Computed values

Ba-doped m-HfO2 (P21/c), 6.25 cat% Ba, with 3.12% compensating O vacancies, epitaxially strained to the (001) plane of the polar phase at -2% biaxial strain, in its own lowest-energy orientation, single Hf30Ba2O62 SQS; r2SCAN+rVV10 (remark: the monoclinic phase is strongly distorted); mean Bader charge of Ba 1.53 e; mean Bader charge of Hf 2.71 e; mean Bader charge of O -1.36 e